First-principles data

r2SCAN run on near-interface N dangling-bond defect (N bonded to two Si) with additional H in Si3N4/Si(001), 0.1 Å on the silicon side of interface no. 2 (remark: one site in one model; a lower structure may be missing; the same calculation in HSE06 missed its lab check) finished: binding energy (positive if bound) relative to interstitial H 4.3 Å into the amorphous Si3N4 (Fermi level at the VBM of Si) = 1.53 eV, binding energy (positive if bound) relative to interstitial H 4.3 Å into the amorphous Si3N4 (Fermi level at mid-gap of Si) = 1.53 eV, binding energy (positive if bound) relative to interstitial H 4.3 Å into the amorphous Si3N4 (Fermi level at the CBM of Si) = 1.41 eV